## substitutional N on the Si site near the interface of nitrided SiO₂ on 4H-SiC(112̄0), 2.3 Å into the 4H-SiC from interface 1
HSE06 results
remark: one site in one model; shallow levels aren't counted; includes a wider rearrangement of the stack
stable charge with the Fermi level at the VBM of 4H-SiC: 1 e
stable charge with the Fermi level at the CBM of 4H-SiC: 0.00 e